Computed values

Mg₃Pt₂Al (space group Fd-3m), neutral missing aluminum atom, 24 atoms per supercell, pure elements as reference by PET-OMat-S (machine-learned potential) -> E_form 2.3 eV